| Compound | Space group | Case | Method | Calculated direct band gap [eV] |
|---|---|---|---|---|
| potassium dioxodithiomolybdate | C2/c | (001) slab, d_slab = 12.3 Å | r2SCAN+rVV10 | 2.565 |